gas-phase dissociative ionization e⁻ + HfCl(OEt) → Hf(OEt) + Cl⁺ + 2 e⁻
functional: PBE0-D3(BJ)//ωB97X-D3(BJ)
remark: not checked against measurements; the spin-orbit correction may lower a closed shell slightly too much
thermochemical threshold Eth(0 K): 18.11 eV

the gas-phase dissociative electron attachment e⁻ + SeHPh → SePh + H⁻
functional: ωB97M-V//ωB97X-D3(BJ)
remark: not checked against measurements
thermochemical threshold Eth(0 K): 2.24 eV

gas-phase dissociative electron attachment e⁻ + PH2(NEtMe) → PH2 + NEtMe⁻
functional: ωB97M-V//ωB97X-D3(BJ)
remark: not checked against measurements
thermochemical threshold Eth(0 K): 2.23 eV

gas-phase dissociative electron attachment e⁻ + TeH(OEt) → TeH + OEt⁻
functional: PBE0-D3(BJ)//ωB97X-D3(BJ)
remark: not checked against measurements
thermochemical threshold Eth(0 K): 0.40 eV

the gas-phase dissociative ionization e⁻ + CuCl(OH2) → CuCl⁺ + H2O + 2 e⁻
functional: CCSD(T)//ωB97X-D3(BJ)
remark: not checked against measurements
thermochemical threshold Eth(0 K): 11.43 eV

the gas-phase dissociative electron attachment e⁻ + Ti(OiPr)4 → Ti(OiPr)3 + OiPr⁻
functional: PBE0-D3(BJ)//ωB97X-D3(BJ)
remark: not checked against measurements
thermochemical threshold Eth(0 K): 2.37 eV

the gas-phase dissociative electron attachment e⁻ + SeH(NMe2) → SeH + NMe2⁻
functional: PBE0-D3(BJ)//ωB97X-D3(BJ)
remark: not checked against measurements
thermochemical threshold Eth(0 K): 1.55 eV

dissociative electron capture by gaseous SiHFCl to give SiHF⁻ and atomic chlorine
functional: CCSD(T)//ωB97X-D3(BJ)
remark: not checked against measurements
thermochemical threshold Eth(0 K): 2.64 eV

gas-phase dissociative ionization e⁻ + WCpH → WCp + H⁺ + 2 e⁻
functional: r²SCAN-D4//ωB97X-D3(BJ)
remark: not checked against measurements; a ground state's spin is unsure; a structure keeps a stray imaginary mode
thermochemical threshold Eth(0 K): 17.09 eV

gas-phase electron-impact dissociative ionization FeH + e⁻ → H⁺ + Fe + 2e⁻
functional: B2GP-PLYP-D3(BJ)//ωB97X-D3(BJ)
remark: not checked against measurements; spin-contaminated
thermochemical threshold Eth(0 K): 15.09 eV

gas-phase ion-pair dissociation e⁻ + CH3CHF2 → CH3CHF⁺ + F⁻ + e⁻, parent molecule: 1,1-difluoroethane
functional: B2GP-PLYP-D3(BJ)//ωB97X-D3(BJ)
remark: not checked against measurements
thermochemical threshold Eth(0 K): 9.58 eV

gas-phase dissociative ionization e⁻ + ScMe → Sc + CH3⁺ + 2 e⁻
functional: B2GP-PLYP-D3(BJ)//ωB97X-D3(BJ)
remark: not checked against measurements
thermochemical threshold Eth(0 K): 11.96 eV

the gas-phase dissociative electron attachment e⁻ + ScEtCl2 → ScEtCl⁻ + Cl
functional: PBE0-D3(BJ)//ωB97X-D3(BJ)
remark: not checked against measurements
thermochemical threshold Eth(0 K): 4.40 eV

the gas-phase ion-pair formation e⁻ + CClBrI → CBrI⁺ + Cl⁻ + e⁻
functional: ωB97M-V//ωB97X-D3(BJ)
remark: not checked against measurements
thermochemical threshold Eth(0 K): 7.96 eV

gas-phase electron-impact dissociative ionization SiOF2 + e⁻ → F⁺ + SiOF + 2e⁻
functional: CCSD(T)//ωB97X-D3(BJ)
remark: not checked against measurements
thermochemical threshold Eth(0 K): 23.55 eV

dissociative electron attachment to gas-phase ZrO2 yielding O⁻ and ZrO
functional: PBE0-D3(BJ)//ωB97X-D3(BJ)
remark: not checked against measurements; a ground state's spin is unsure
thermochemical threshold Eth(0 K): 5.02 eV